Calculated properties

Ni3InSnSe2 [#166], neutral tin-on-nickel antisite defect (Sn_Ni), 28 atoms per supercell, pure elements as reference | DFT-r2SCAN | formation energy E_f: 2.54 eV
Mo4CoGaSe8 [#216] | DFT-r2SCAN | volumetric mass density: 6.688 g/cm3 | average nearest-neighbor distance ⟨d_NN⟩: 2.354 Å | cell length a: 10.44 Å | average Se nearest-neighbor distance: 2.321 Å
W5Ag [#65] | SevenNet-l3i5 (machine-learned potential) | lowest optical-branch frequency at the BZ center (negative for an imaginary mode): 92.14 cm⁻¹
RbTlCdSe2 [#12], arsenic-for-selenium substitution (As_Se) (3-fold site), 1 of 12 replaced | DFT-PBEsol | energy of substitution: 1.92 eV
ScAl2Si2 [#164], (0001)-oriented surface, 18.5 Å thick film | DFT-r2SCAN | DOS within ~0.2 eV of E_F: 0.414 states/eV per atom
zinc-blende aluminum antimonide, lead-for-aluminum substitution (Pb_Al), 1 of 27 replaced | DFT-PBEsol | energy of substitution: 1.20 eV
Sn2Se3Te [Pm], sheet, 1 layer | optB88-vdW (remark: doubtful: the gap is so narrow that the bands may be crossed or inverted) | computed E_g: 0.12 eV
SrAgTaS4 [P21/m] | SevenNet-0 (machine-learned potential) (remark: doubtful: it relaxed to a cell whose proportions differ from the given one's by over 8%) | modulus of rigidity (Hill average): 5.02 GPa | VRH Young's modulus: 13.24 GPa | Hill-averaged Poisson ratio: 0.317 | isotropic aggregate V_P: 2.094 km s⁻¹ | transverse acoustic velocity v_T in polycrystalline form: 1.083 km s⁻¹ | θ_D from the mean sound velocity: 118.9 K
nine-layer rhombohedral barium ruthenate | HSE03 | DOS within ~0.4 eV of E_F: 0.434 states/eV per atom
TiRh4Zn2Ga [#123], neutral zinc monovacancy (V_Zn) (site 2 of 2), 32 atoms per supercell, pure elements as reference | DFT-PBEsol | formation energy E_f: 2.76 eV
Sr2MgZn4Si3 [#115], neutral nitrogen in an interstitial position (N_i), supercell of 30 atoms | DFT-HSE06 | DOS within ~0.4 eV of E_F: 0.204 states/eV per atom
TaZn2 [#194] | DFT-HSE06 (remark: doubtful: the average over energy may be far from the value at the Fermi level itself, and can even change the other way) | DOS within ~0.4 eV of E_F: 0.401 states/eV per atom
SiO2 [P21/c], (001) surface, 4.1 Å film | DFT-HSE06 | computed E_g: 7.38 eV [lab value: bulk SiO2 (quartz, P3121): band gap 9.0 eV (approximate)]
BaCoF6 [#166] | r2SCAN+rVV10 | maximum site-projected spin moment: 3.475 Bohr magnetons
AuIn2 [#225], gadolinium-for-indium substitution (Gd_In), 1 of 16 replaced | PBEsol+U | spin polarisation of the electronic states near the Fermi level: 2.33 % | total magnetization of the cell: 7.443 Bohr magnetons | maximum site-projected spin moment: 6.963 Bohr magnetons
BaSrIn [F-43m] | DFT-r2SCAN | cell length a: 8.286 Å | volumetric mass density: 3.967 g/cm3 | average nearest-neighbor distance ⟨d_NN⟩: 3.588 Å | shortest interatomic distance d_min: 3.588 Å
Ba6S5Te [#12], neutral hydrogen in an interstitial position (H_i), supercell of 36 atoms | DFT-r2SCAN | computed maximum gap around the Fermi energy: 0.977 eV | computed energy gap between occupied and unoccupied states: 0.977 eV
MgZn2Te3 [#119], neutral tellurium monovacancy (V_Te) (next to 4 Zn), supercell of 30 atoms | DD-RSH-CAM | computed maximum gap around the Fermi energy: 2.698 eV | computed energy gap between occupied and unoccupied states: 2.698 eV
FrRb3Te2 [#115], neutral rubidium monovacancy (V_Rb) (site 1 of 3), supercell of 24 atoms | MGGAC | total magnetization of the cell: 1.004 Bohr magnetons | maximum site-projected spin moment: 0.098 Bohr magnetons
HfNb2Se6 [#12], 2D slab, 1 monolayer | HISS | computed E_g: 0.00 eV
Co2FeSi [#225], palladium-for-silicon substitution (Pd_Si), 1 of 8 replaced | DFT-r2SCAN (remark: doubtful) | spin polarisation of the electronic states near the Fermi level: 13.86 %
Y2RhPt5 [#55], neutral platinum monovacancy (V_Pt) (site 1 of 3), 32 atoms per supercell, pure elements as reference | DFT-PBEsol | formation energy E_f: 1.86 eV
ilmenite-type nickel titanium oxide, rhenium-for-titanium substitution (Re_Ti), 1 of 8 replaced | DFT-r2SCAN (remark: not the ground state; doubtful: the run may have ended in a false, metastable or unconverged electronic or spin state) | computed maximum gap around the Fermi energy: 1.092 eV | computed energy gap between occupied and unoccupied states: 0.146 eV
Ca4Sb2S [#122], neutral calcium monovacancy (V_Ca), 28 atoms per supercell, pure elements as reference | MS1 (remark: doubtful: it includes the strain energy of another functional's geometry) | formation energy E_f: 2.91 eV
Ti3W [#63] | DFT-HSE06 | computed E_g: 0.00 eV
Hf2PSe2 [#166], molybdenum-for-hafnium substitution (Mo_Hf), 1 of 14 replaced | optB88-vdW (remark: doubtful: it includes the strain energy of another functional's geometry) | energy of substitution: 2.43 eV
GaSBr [#31] | rVV10 | formation energy per atom: -0.94 eV per atom
Al2SbBi, (110)-oriented slab, approx. thickness 9 Å, As instead of the outermost Bi | DFT-r2SCAN | computed minimum direct band gap: 1.328 eV
ZrPt2S2Se4 [#8], 2D slab, 2-layer | optB88-vdW (remark: doubtful) | E_vac − E_CBM: 4.95 eV
YScCu2O4 [#164], zinc-for-copper substitution (Zn_Cu), 1 of 8 replaced | DFT-HSE06 (remark: doubtful: it includes the strain energy of another functional's geometry) | energy of substitution: 1.27 eV
Hf2WAlGa2 [C2/m] | DFT-HSE06 | isotropic aggregate V_P: 5.027 km s⁻¹ | transverse acoustic velocity v_T in polycrystalline form: 2.935 km s⁻¹ | θ_D from the mean sound velocity: 375.2 K
MgYPt2 [Fm-3m], (110) surface, 9.4 Å film | DFT-r2SCAN | computed E_g: 0.00 eV